Simulation summary

Crystal; Symmetry; System; Functional; LDA energy relative to the mixture of competing phases [meV/atom]
triclinic Mo4Nb3Sr3S14F3; P1; compare: mixture; LDA against the same mixture relaxed again; 24